Calculated properties

Q: What does LAK on r2SCAN geometries give for a Ga atom (bonded to 4 O; 3.12 Å from the defect) at interstitial H (charge -1; as H on metal; nearest metals Ga at 1.6 Å, Zn at 1.7 Å, Ga at 3.1 Å, Ga at 3.1 Å and Ga at 3.1 Å) in amorphous InGaZnO4 of low density (5.53 g/cm³) (remark: such values missed their lab check; a learned potential made the glass; usually not the lowest form at this charge)?
A: The NQCC C_Q for Ga-71 is -19.2 MHz.